Simulation summary

4H-SiC (space group P63mc), vacancy of Si next to a vacancy of Si, on the hexagonal site of Si and the hexagonal site of Si, net spin 6 μB at charge -2 and 5 μB at charge -3, in a metastable form at charge -2
functional: HISS
remark: the same atoms are lower as another defect; the spin is unsure; the pair isn't bound at some charges; this method missed its lab check
ε(2-/3-) − E_v: 2.44 eV
E_c − ε(2-/3-): 1.24 eV